Computed values

According to optB88-vdW//rev-vdW-DF2, the reaction NH3* → NH2* + H* on Rh(111) (remark: the same calculation in rev-vdW-DF2 missed its lab check) has an E_TS − E_IS, with the adsorbed reactant as initial state of 1.42 eV and a saddle-point energy with respect to the gaseous reactant of 0.29 eV. According to detailed balance with unit sticking on rev-vdW-DF2, Al(N(CH3)2)2(MeCp) adsorbed on Al/Sc-terminated Al3Sc(111) (remark: this method missed its lab check on binding energies) has a log10 of the rate constant for desorption in s⁻¹ at 200 °C of -1.7, a log10 of the rate constant for desorption in s⁻¹ at 300 °C of 2.2 and a log10 of the rate constant for desorption in s⁻¹ at 400 °C of 4.9. At the rev-vdW-DF2 level, the Mo(111) surface with a 2,4-pentanedionate adlayer (1.55 nm² cell, acac: acetylacetonate) (remark: a forced packing, past saturation) shows a Φ at 4.5 adsorbates per nm² of 3.63 eV and an average net Bader charge on each adsorbate at 4.5 nm^-2 of -1.08 e. According to r²SCAN, an ordered alloy with Si substituting for 1 of 8 N atoms in gallium(III) nitride [P6₃mc] (hexagonal wurtzite, P3m1-symmetric Ga₈N₇Si simulation cell with no net charge) has an average lattice constant a (per host unit cell) of 3.271 Å, a c_avg (host-cell basis) of 5.414 Å and a (V_alloy − V_host) per Si atom of 17.9 Å³. According to r²SCAN+rVV10, a free-standing (110) slab of tetragonal (P42/nmc) HfO₂ with 4 cation layers (indexing cell: 3.6 × 3.6 × 5.2 Å, surface substitution: O → 2 F, count on each face: 2 per 26 Å² cell) (remark: not checked against measurements; the film left that phase as it relaxed, and what it became depends on the search) has a surface excess stress per side of the slab, parallel to the 5.04 Å cell axis (negative if compressive) of -4.28 N/m, an excess in-plane normal force per unit width per face perpendicular to the 5.04 Å cell edge (positive in tension) of -5.72 N/m and an absolute excess shear stress per surface along the 5.04 Å lattice vector of 0.00 N/m. At the LAK on r²SCAN geometries level, an O atom (bonded to 2 In and 1 Ga; 3.99 Å from the defect) at interstitial H (charge +1; as a hydroxyl; nearest metals In at 2.5 Å, Ga at 2.6 Å, In at 2.7 Å, In at 2.7 Å and In at 2.8 Å) in amorphous InGaZnO_x (In/Ga/Zn molar ratio 3/1/1) (remark: such values missed their lab check; a learned potential made the glass) shows a ¹⁷O quadrupolar coupling constant C_Q of 2.80 MHz. According to r²SCAN-D4//ωB97X-D3(BJ), gaseous ZrCl2(NH2)2 (name: diamidodichlorozirconium) (remark: not checked against measurements) has a first vertical ionization energy of 9.45 eV, an adiabatic ionization energy (AIE) of 8.78 eV, an adiabatic electron affinity (EA_a) of 0.44 eV and an E(neutral) − E(anion) at the anion's equilibrium geometry of 1.00 eV. According to PBEsol on HSE06 geometries, a Si dangling bond (backed by three O) with added Cl (charge 0; 2.9 Å into the amorphous SiO2 from the interface; nearest its centre are Si at 1.0 Å, Cl at 1.0 Å and O at 2.1 Å) in a stack of Si(001) with an overlayer of SiO₂ (remark: atoms' shifts narrowly missed their lab check; one small model of the interface) has a defect-induced initial-state Si 2p CLS of a single atom at 1.0 Å from the centre of the defect of 0.95 eV, a defect-induced initial-state O 1s CLS of a single atom at 2.1 Å from the centre of the defect of 0.26 eV, a mean initial-state O 1s core-level shift (CLS) in binding energy due to the defect for 2 atoms at 2.2 Å from its centre of 0.28 eV, a mean initial-state O 1s core-level shift (CLS) in binding energy due to the defect for 2 atoms at 3.5 Å from its centre of 0.03 eV, a defect-induced initial-state Si 2p CLS of a single atom at 3.6 Å from the centre of the defect of 0.14 eV and a mean initial-state O 1s core-level shift (CLS) in binding energy due to the defect for 2 atoms at 3.6 Å from its centre of 0.00 eV. At the optB88-vdW//r²SCAN+rVV10 level, the reaction O-H* + Ru(dmpd)2 → O-Ru(dmpd)* + Hdmpd (Ru(dmpd)2 = bis(2,4-dimethylpentadienyl)ruthenium) at a full inhibitor layer of acetic acid (bound by AcOH + OH* → C2H3O2* + H2O; 3.4 per nm²), less one molecule per cell, on amorphous SiO₂ with 4.1×10¹⁴ OH/cm² (cell footprint 1.45 nm²) (remark: not checked against measurements; a lower path may exist; a spectator ligand has slipped on or left its metal; an unconfirmed saddle; one patch of a glass that a learned potential made; the slab has a lower form) shows a ΔE‡ relative to the separated reactants of 0.96 eV, a transition-state energy relative to the adsorbed state of 2.02 eV and a shift of the transition-state energy by the inhibitor, inhibited less uninhibited surface, each at its best site of 1.23 eV. According to r²SCAN+rVV10, the reaction SiH3* + H* → SiH2* + H2(g) (elimination from an adsorbed fragment; the group's H leaves with the other site's H) at the two atoms of one dimer (Si-SiH3 and Si-H) on H-terminated Si(001)-(2×1) except at the reaction site (cell cross-section 2.36 nm² parallel to the surface) has a R(H-H) in the transition-state geometry, new bond of 0.79 Å, a transition-state interatomic distance of the Si–H bond broken in the reaction, smaller of two values of 2.38 Å, a R(Si-H) in the transition-state geometry, longer of the two bonds broken of 2.41 Å and a lower bound on the imaginary vibrational wavenumber of the transition state of 331 cm^-1. At the r²SCAN with spin–orbit coupling level, MgCu2-type YNi₂ (at the r2SCAN equilibrium geometry) shows a ρ₀λ product (constant mean free path approximation) of 23.0 ×10⁻¹⁶ Ω m². According to ωB97X-D3(BJ), the gas-phase formation of Ti(C₂H₅)F₃ and Zn(C₂H₅)F from TiF₄ and Zn(C₂H₅)₂ via ligand exchange has a Ti-C distance (new bond, first product) of 2.03 Å, a BO_Mayer(Ti–C) of the new bond in product 1 of 1.10, a Hirshfeld charge of Ti in the first product of 0.71 e, a d(Zn–F) of the new bond in the second product of 1.76 Å, a Mayer bond index for the Zn-F bond formed in the second product of 0.79 and a Hirshfeld charge at the Zn center of the second product of 0.56 e. At the LDA on r²SCAN+rVV10 geometries level, substitutional Ta on the Li site at the 180° (11-20) domain wall of LiTaO₃ (R3c) (on the Y wall with the defect in charge state +4 at (0.25, 0.25, 0.25) of the paraelectric parent's rhombohedral cell, one defect every 81 Å² of wall) (remark: not checked against measurements) shows a domain-wall propagation barrier in the absence of the defect, at equal wall area of 0.126 eV. At the PBE0-D3(BJ)/SMD//B3LYP-D4 level, Si–Br bond rupture by F⁻(aq) in the post-halogen-etch silicon model cluster SiH₂(SiH₃)–Br (plus 3 explicit H2O, etchant conc. 1 M, proceeding associatively) (remark: this method missed its lab check; no saddle was found, so a constrained structure stands in for it) shows a ΔG_TS1 relative to the sum of the isolated reactants (Si–F bond making, T = 25 °C) of 32.7 kJ mol⁻¹ and a Gibbs energy of the Si–Br cleavage transition state (TS2) at 25 °C measured from the reactants at infinite separation of 1.2 kJ mol⁻¹. According to r²SCAN+rVV10, hexagonal wurtzite Al₀.₇₅Sc₀.₂₅N having Ca on 12.5% of its cation sites and compensating vacancies on 4.17% of its N sites (fully relaxed, single Al₃₀Sc₁₂Ca₆N₄₆ SQS) has an effective coordination number of Al of 3.8, a mean bond distance of Al to its bonded neighbours of 1.900 Å, an effective coordination number of Ca of 3.5, a mean bond distance of Ca to its bonded neighbours of 2.289 Å, an effective coordination number of Sc of 4.0 and a mean bond distance of Sc to its bonded neighbours of 2.104 Å. According to r²SCAN+rVV10, initially bare Ni(111), after adsorbing 14.4 S per nm² (0.62 nm² cell) (remark: a rebuilt layer, which a real surface needn't reach; from a provisional projection) has an initial mean ICOHP of intact Ni–Ni backbonds, surface Ni later bonded to 1 added S of -1.02 eV and an ICOHP_avg,after of retained Ni–Ni back bonds for surface Ni coordinated by 1 added S of -1.00 eV. At the transition-state theory on HSE06//r²SCAN+rVV10 with r²SCAN+rVV10's prefactor level, a single Cu adatom on monolayer MoS2 under 1.5% of biaxial tension (remark: the same calculation in r2SCAN+rVV10 missed its lab check on barriers) shows a Γ_hop per path in the easiest direction at 25 °C of 1.6e+07 s⁻¹, a Γ_hop per path in the easiest direction at 100 °C of 2e+08 s⁻¹, a Γ_hop per path in the easiest direction at 250 °C of 3.5e+09 s⁻¹ and a Γ_hop per path in the easiest direction at 400 °C of 1.7e+10 s⁻¹. According to r²SCAN+rVV10//rev-vdW-DF2, the reaction SiOC(CH3)(CHC(CH3)(O))* → acac* + Si* on Si-terminated IrSi(011) (axes b < a < c) (acac: acetylacetonate) (remark: not checked against measurements) has a reaction energy at infinite separation of the adsorbed species of 0.13 eV. According to r²SCAN-D4//ωB97X-D3(BJ), the gas-phase dissociation GeHI → GeH + I (remark: not checked against measurements) has a bond strength (BDE, 0 K) of 2.88 eV. At the r²SCAN with spin–orbit coupling level, Ba3Ge5 [Cmcm] (r2SCAN structure, axes b < a < c) shows a G/A (ballistic) across (001) of 0.208 ×10¹⁵ S/m², a G/A (ballistic) across (100) of 0.183 ×10¹⁵ S/m², a G/A (ballistic) across (010) of 0.181 ×10¹⁵ S/m², a G/A (ballistic) across (110) of 0.198 ×10¹⁵ S/m², a G/A (ballistic) across (101) of 0.207 ×10¹⁵ S/m² and a G/A (ballistic) across (011) of 0.206 ×10¹⁵ S/m². According to GGA-PBEsol, Cl substituting for Ti at the coincidence interface of C54 TiSi2(001) with Ru(0001) (solute areal density 1/(0.79 nm²), lattice-matched with 1:3 surface cells at a relative rotation of 29.9°, Ru lattice strained 2% and 1.4%, lattice parameters ordered a < b < c) (remark: not checked against measurements; an idealized interface, with no sites tried inside the Ru) has a solute segregation energy to the energetically preferred site from a substitutional site in bulk TiSi₂ (negative if bound) of -1.23 eV. At the ωB97X-D3(BJ) level, gaseous Ta(NH2)3⁺ (doublet, cation of: triamidotantalum) shows a Hirshfeld charge q(Ta) of 0.88 e, a Hirshfeld fragment charge of each amide (NH2) ligand of 0.04 e, a Hirshfeld N_α − N_β for the Ta atom of 0.99 and a net Hirshfeld spin per NH2 fragment of 0.00. At the PBE0-D3(BJ)//ωB97X-D3(BJ) level, the gas-phase dissociative ionization e⁻ + PMe2(NCO) → PMe(NCO)⁺ + CH3 + 2 e⁻ (remark: not checked against measurements) shows a thermochemical onset at 0 K of 10.88 eV. According to r²SCAN (VASP), substitutional Y on the In site at the (111) intrinsic stacking fault in indium(III) phosphide [F-43m] (charge state 0) has a relaxation volume at a bulk-like site far from the fault plane of 10.0 Å³. At the HSE06 on r²SCAN geometries level, an O atom (bonded to 4 Zn at 1.89 to 1.96 Å) in amorphous In-Zn mixed oxide with a molar In-to-Zn ratio of 1:3 (quenched sample no. 4, free of defects) (remark: such values missed their lab check; a learned potential made the glass) shows a ¹⁷O quadrupolar coupling constant C_Q of -0.78 MHz. According to r²SCAN+rVV10, a polar o-phase (Pca21) Hf₀.₅Zr₀.₅O₂ (010) film with 6 layers of metal ions and vacuum on both sides (clean 1×2 slab, polar axis along c, alternating Hf/Zr layers) (remark: not checked against measurements; it may have no barrier to the lower form; only metastable) has a surface energy (mean of both faces) of 2.20 J m⁻², a total energy relative to the bulk m-phase (P21/c) of 647.0 meV per cation, an E − E_min (E_min: lowest energy found for this film) of 87 meV per cation and a magnitude of the vacuum-level step across the film of 0.00 eV. According to HSE, one N atom replacing one O atom in amorphous In-Ga-Zn oxide (In:Ga:Zn atomic ratio 4:1:1) (at the oxygen site whose three bonds to indium measured 2.08, 2.12 and 2.13 Å before defect formation) (remark: a learned potential made the glass; not checked against measurements, and a related check on crystals missed; one site in one model) has a trap level E_t − E_v (-1/+1) of 2.03 eV. According to RPBE ΔSCF on r²SCAN+rVV10 geometries, an O atom (bonded to C, and to Ti of the surface) of intact adsorbed HCOOH on bare TiN(100) (coverage 0.86 per nm²) (remark: not checked against measurements; at best metastable, as a reacted form is lower) has an O 1s binding energy plus the adsorbate-free surface's work function minus the 1s binding energy of O bonded to C in gaseous HCOOH of -3.70 eV. According to ωB97X-D3(BJ), gaseous SnHEt3 (name: triethylhydridotin) has a ZPE correction of 5.526 eV. At the r²SCAN+rVV10 level, the reaction Si-N + H2S → Si-SH + H-N of one molecule with one Si-N bond in a-Si₃N₄ (mean of representative bonds, n = 3) (remark: barely checked against measurements; a learned potential made the glass; probably about 0.2 eV too low, to judge by coupled cluster on molecules; many such bonds gave no path; at some sites the attacked bond doesn't fully break; at some sites the search may have missed a lower form; at some sites a higher saddle may lie on the way) shows a transition-state energy relative to the gas-phase molecule and pristine glass of 4.72 eV. According to DD-r²SCAN, O-site S (SO) in baddeleyite (zirconium dioxide) (at the O site with 3 Zr neighbors (average distance 2.09 Å), spin moment 1 μB in the +1 charge state and 0 μB in the 0 charge state) (remark: it has rearranged away from the named sites; one charge is never the lowest (negative U)) has an offset ΔQ of the potential energy curve minima for charge states +1 and 0 of 2.80 amu^½ Å and a ΔR_max between charge states +1 and 0 of 0.36 Å. According to HSE06 on r²SCAN geometries, an O atom (bonded to 1 In and 3 Zn; 3.06 Å from the defect) at interstitial H (charge -1; as a hydroxyl; nearest metals Zn at 2.3 Å, Zn at 2.4 Å, Zn at 2.5 Å, In at 2.5 Å and Zn at 2.7 Å) in amorphous InGaZnO_x (In/Ga/Zn molar ratio 2/1/3) (remark: such values missed their lab check; a learned potential made the glass; it may ionize in a larger cell; metals trap two of the electrons, and in HSE06 such forms are almost never as stable as charge +1; includes a lasting rearrangement of the glass; the sign means little, as η is near 1) has a ¹⁷O quadrupolar coupling constant C_Q of 1.57 MHz.